Calculated properties

Crystal & Space group & System & Theory & Result \\
\hline
ordered ZnS$_{0.5}$Se$_{0.5}$ & #115 & +0.8% biaxial strain in the (001) plane & PBEsol & calculated direct band gap 1.558 eV \\
CsSiSe$_{3}$ & #2 & - & r²SCAN & lowest zone-centre optic mode frequency (negative when imaginary) 33.60 cm-1 \\
ordered Si$_{0.5}$Ge$_{0.5}$O$_{2}$ & #82 & - & r²SCAN & highest zone-center phonon frequency of the computed cell 1110 cm-1; ΔH$_{mix}$ relative to SiO$_{2}$ (I-42d) and GeO$_{2}$ (I-42d) 10.82 meV atom⁻¹ \\
HfPb$_{2}$GeO$_{8}$ & #47 & - & r²SCAN+rVV10 & harmonic mean of the directional hole effective masses 2.174 m0 \\